First-principles data

crystal, symmetry, system, functional, result
Ba3Cr2S6, I4/mmm, -, DFT (PBEsol), E_f -1.47 eV/atom
AsNO, P32, on the lattice of PNO, DD-RSH-CAM, calculated VBM–CBM gap 5.26 eV
CCsFO3Pb, P-6m2, -, SevenNet-0 (machine-learned potential), E_f -1.84 eV/atom
Cs6OTe2, Fm-3m, -, DFT (PBEsol), total (electronic + ionic) dielectric constant 11.7
HfSe2Te2Ti, P3m1, -, HSE06+D3(BJ), density of states within about 0.2 eV of the Fermi energy 0.207 states/eV per atom; GH 30.46 GPa; E_Hill 72.54 GPa; C11 98.91 GPa; C12 16.04 GPa; C13 15.97 GPa
AlInS2, Ima2, -, PET-MAD-S 1.6 (machine-learned potential), GH 21.01 GPa; E_Hill 52.46 GPa; Poisson's ratio (Voigt–Reuss–Hill average) 0.248; longitudinal wave speed cL in a polycrystal 4.213 km/s; transverse acoustic velocity vT in polycrystalline form 2.438 km/s; elastic Debye temperature θD 278.6 K
CaCu2S2Se2Si, Fmm2, -, hybrid DFT (HSE06), calculated VBM–CBM gap 2.51 eV
AuHfNi4, F-43m, -, r2SCAN+rVV10, E_f -0.45 eV/atom
AcF6Ga, R-3m, at 4 GPa, DFT (PBEsol), mean atomic volume 12.2 Å^3/atom
TiCo2Al3, P4/mmm, -, vdW-DF-cx, mean atomic volume 12.8 Å^3/atom
AsHgI3Zn2, Pm, +1.6% biaxial strain in the (010) plane, sX-LDA, calculated VBM–CBM gap 1.30 eV
HfTiGe2O8, I-4, -, MACE-MPA-0 (machine-learned potential), energy relative to the composition-weighted average of HfGeO4 and TiGeO4 in their I41/a forms 15.93 meV/atom
AgGaGeO4, I-4, -, hybrid DFT (HSE06), calculated lowest direct band-gap energy E_dir 3.322 eV
AuMgRuZr, P4mm, -, DFT (r2SCAN), "density of states within about 0.2 eV of the Fermi energy 0.480 states/eV per atom; mean Fermi velocity ⟨vF⟩ 4.895 10⁵ m/s; unscreened plasma energy averaged over polarisation directions 4.838 eV; ab-plane unscreened plasma frequency 4.349 eV; ωp ∥ c 5.691 eV; product of resistivity and electron mean free path, averaged over directions 13.23 10⁻¹⁶ Ω m²"
Hf4SeTe3, C2, -, hybrid DFT (HSE06), mean atomic volume 22.3 Å^3/atom
Si2Sn, I41/amd, "+1.6% biaxial strain in the (110) plane, other dimensions held", GFN1-xTB (tight binding), strain energy 6.537 meV/atom; mean in-plane stress σ∥ (positive = tensile) 2.519 GPa